Ca2PI in R-3m | an optimally tuned hybrid (PBE-based, with a spin-orbit correction) | calculated lowest direct band gap minus fundamental band gap from the optimally tuned hybrid 0.37 eV